Calculated properties

r2SCAN+rVV10 gives HfCl4 adsorbed on α-cristobalite SiO2(101) with 4.9 Cl per nm² (1.63 nm² cell) a dipole moment change per cell upon adsorption (positive end outward = positive) of -0.24 e Å, a shift in the adsorption energy due to zero-point vibrations of 0.02 eV and a harmonic entropy change of adsorption, ΔS_ads(250 °C, 1 bar) of -164 J/(mol K).

r2SCAN+rVV10 gives 1,3-dimethylimidazol-2-ylidene adsorbed on amorphous Si3N4 with surface densities of 4.3 NH2 and 4.3 NH per nm² (surface cell area 1.16 nm²) (remark: one patch of a glass that a learned potential made; the slab has a lower form) a dipole moment change per cell upon adsorption (positive end outward = positive) of 0.20 e Å, a shift in the adsorption energy due to zero-point vibrations of 0.03 eV and a harmonic entropy change of adsorption, ΔS_ads(250 °C, 1 bar) of -157 J/(mol K).